According to GGA-PBEsol, a neutral carbon self-interstitial in MoNbC₂ (space group P3̄m1) (36-site supercell) has a density of states N(E) averaged over approximately E_F ± 0.4 eV of 0.499 states/eV per atom. At the optB88-vdW level, a neutral molybdenum-on-niobium antisite defect in MoNbS₂Se₂ (space group P6̄m2) (24-site supercell) shows a density of states N(E) averaged over approximately E_F ± 0.4 eV of 0.452 states/eV per atom. According to revPBE, VNb₂Ta₃N₆ (space group P3) has a density of states N(E) averaged over approximately E_F ± 0.4 eV of 0.162 states/eV per atom. According to GGA-PBEsol, a neutral Si interstitial in ThPt2Si2 (space group P4/nmm) (30-atom cell) has a density of states N(E) averaged over approximately E_F ± 0.4 eV of 0.350 states/eV per atom. According to GGA-PBEsol, Co₃FeS₈ (space group R3̄) has a density of states N(E) averaged over approximately E_F ± 0.4 eV of 0.416 states/eV per atom, an electron spin polarization in an energy window around E_F of 65.14 % and a largest single-site spin moment (m_max) of 0.856 μ_B. At the revPBE level, MoIrO₅ (space group Pm) shows a density of states N(E) averaged over approximately E_F ± 0.4 eV of 0.309 states/eV per atom. According to WC+SOC, PdAg₃ (space group Pm3̄m) has a density of states N(E) averaged over approximately E_F ± 0.4 eV of 0.276 states/eV per atom. At the optB86b-vdW level, a neutral gallium-on-tellurium antisite defect in BiGaZr₂Te₂ (space group P4̄m2) (24-site supercell) shows a density of states N(E) averaged over approximately E_F ± 0.4 eV of 0.339 states/eV per atom. At the GGA-PBEsol level, a molybdenum-for-niobium substitution in NbTaC₂ (space group C2/m) (25% Mo doping) shows a density of states N(E) averaged over approximately E_F ± 0.4 eV of 0.321 states/eV per atom. According to PW91, Y₂MgGe₂ (space group P4/mbm) has a density of states N(E) averaged over approximately E_F ± 0.4 eV of 0.317 states/eV per atom. According to GGA-PBEsol, Nb₅HfN₆ (space group P6̄m2) has a density of states N(E) averaged over approximately E_F ± 0.4 eV of 0.241 states/eV per atom. At the GGA-PBEsol level, a neutral missing magnesium atom in ScMgB₄ (space group Pmmm) (24-site supercell) shows a density of states N(E) averaged over approximately E_F ± 0.4 eV of 0.211 states/eV per atom. According to r2SCAN meta-GGA, a zinc-for-aluminum substitution in Al₄CuRu (space group P4/mmm) (6.25% Zn doping) has a density of states N(E) averaged over approximately E_F ± 0.4 eV of 0.340 states/eV per atom. According to GGA-PBE, a neutral N interstitial in LiMg2Ga (space group Fm-3m) (32-atom cell) has a density of states N(E) averaged over approximately E_F ± 0.4 eV of 0.208 states/eV per atom. According to r2SCAN meta-GGA, a neutral missing yttrium atom in L12 In₃Y (32-site supercell) (remark: doubtful) has a density of states N(E) averaged over approximately E_F ± 0.4 eV of 0.420 states/eV per atom. At the vdW-DF level, a neutral N vacancy in MoN (space group P63/mmc) (32-atom cell) shows a density of states N(E) averaged over approximately E_F ± 0.4 eV of 0.430 states/eV per atom. At the r2SCAN meta-GGA level, a neutral missing hafnium atom in Zr₃Hf₂N₅ (space group C2/m) (30-site supercell) shows a density of states N(E) averaged over approximately E_F ± 0.4 eV of 0.253 states/eV per atom. At the r2SCAN meta-GGA level, a zinc-for-nickel substitution in AlNiAg (space group I4mm) (substituted fraction x = 1/9) shows a density of states N(E) averaged over approximately E_F ± 0.4 eV of 0.367 states/eV per atom. At the DFT-LDA level, a tantalum-for-titanium substitution (site 1 of 2) in Ti₂WHfO₈ (space group Pm) (substituted fraction x = 1/8) shows a density of states N(E) averaged over approximately E_F ± 0.4 eV of 0.144 states/eV per atom. At the GGA-PBEsol level, Ag3Li3Ga2 (space group P-6m2) shows a density of states N(E) averaged over approximately E_F ± 0.4 eV of 0.343 states/eV per atom. According to DFT-LDA, ZrHfCo₄Si₄ (space group Cmmm) has a density of states N(E) averaged over approximately E_F ± 0.4 eV of 0.550 states/eV per atom. At the DFT-LDA level, a silver-for-copper substitution (site 1 of 3) in Sn₂CuAu (space group P312) (11.1% Ag doping) shows a density of states N(E) averaged over approximately E_F ± 0.4 eV of 0.358 states/eV per atom. At the r2SCAN meta-GGA level, MoWN₂ (space group P6̄m2) (ε_biaxial = +1%, strain plane (0001)) shows a density of states N(E) averaged over approximately E_F ± 0.4 eV of 0.565 states/eV per atom. At the DFT-LDA level, SiSn (space group R3m) shows a density of states N(E) averaged over approximately E_F ± 0.4 eV of 0.116 states/eV per atom.